Simulation summary

Within transition-state theory on HSE06-D3(BJ)//r²SCAN+rVV10, the reaction O-H* + MoCl5 → O-MoCl4* + HCl at a full inhibitor layer of trimethoxy(propyl)silane (bound by Si(nPr)(OMe)3 + H* → SiC5H13O2* + CH4O; 2.3 per nm²), less one molecule per cell, on hydroxylated monoclinic ZrO2(-111), with 4.5 bridging OH per nm² (1.33 nm² cell, gas at 10 Pa) (remark: not checked against measurements; other bonds change too; with estimated vibrations) is found to have a log10 of the backward rate constant (s⁻¹) at 400 °C of 10.6 and a log10 of the reaction probability at 400 °C of 0.0.
The reaction O-H* + Mo(PhEt)2 → O-Mo(PhEt)(PhEt·H)* (Mo(PhEt)2 = bis(ethylbenzene)molybdenum) on non-crystalline HfO2 with 6.7 surface OH groups per square nanometer (A = 1.19 nm², P = 10 Pa) was studied in transition-state theory on r²SCAN+rVV10 (remark: this method missed its lab check on sticking probabilities; a lower path may exist; crowded by its periodic images; one patch of a glass that a learned potential made), where its Arrhenius activation energy for reaction from the adsorbed state (250 °C) equals 1.50 eV, its log10 of the prefactor of the reaction from the adsorbed state in s⁻¹ at 250 °C equals 11.9, its log10 of the forward rate constant from the adsorbed state (s⁻¹) at 250 °C equals -2.6, its log10 of the backward rate constant (s⁻¹) at 250 °C equals 3.3 and its log10 of the forward turnover frequency in s⁻¹ at 250 °C, neglecting the reverse reaction equals -4.0.